Computed values

According to r²SCAN+SOC, Ta2GaC MAX phase [P63/mmc] has an electronic density of states near the Fermi level (within about 0.4 eV) of 0.342 states/eV per atom. At the PBEsol level, La3P2S [P-3m1, #164] (remark: doubtful) shows an electronic density of states near the Fermi level (within about 0.4 eV) of 0.331 states/eV per atom.